DFT results

Q: What does DFT-HSE06 give for V2Ru3Ir3 [R-3m] (strained +3.6% in shear between [0001] and [11-20]) (remark: doubtful: the k-mesh, or the interpolation on it, may be too coarse)?
A: The density of states within about 0.2 eV of the Fermi level is 0.617 states/eV per atom.

Task: estimate the WC result for monoclinic BaBiO3 [C2/m] (+3% uniaxial strain along [001], other dimensions held).
Answer: density of states within about 0.2 eV of the Fermi level 0.098 states/eV per atom, energy relative to the unstrained cell 9.190 meV/atom and uniaxial stress, positive in tension 5.674 GPa